Calculated properties

compound & case & theory & remark & Ru 3d5/2 BE (vs. E$_F$, one-point calibration to experiment) [eV] & Ru 3d5/2 CLS relative to the substrate component [eV] & initial-state Ru 3d5/2 chemical shift referenced to the substrate signal [eV] & Ru 3d5/2 final-state shift vs. the substrate line [eV] \\
\hline
adsorbate-free Ru(0001) & surface Ru atom (bonded to 9 Ru, and to Cl of the adsorbate; level with the adsorbate-free surface's top heavy atom; one of 9 alike) beside reacted PCl3 (split into P (on Ru) and 3 × Cl (on Ru)), adsorbed at an areal density of 0.99/nm² & r2SCAN ΔSCF on r2SCAN+rVV10 geometries & its lab check passed, but had no case like this; other products may be lower & 279.77 & -0.22 & -0.17 & -0.05 \\